According to HSE06, BaCaZn<sub>2</sub>Ge<sub>2</sub> in P-3m1 has an elastic stiffness coefficient c<sub>33</sub> of 58.30 GPa, an elastic stiffness coefficient c<sub>44</sub> of 36.28 GPa, a Poisson's ratio from the Hill-averaged bulk and shear moduli of 0.182, a polycrystalline longitudinal sound velocity of 4.410 km s⁻¹, an aggregate shear-wave velocity V<sub>S</sub> of 2.749 km s⁻¹ and a Debye temperature (elastic) of 309.6 K.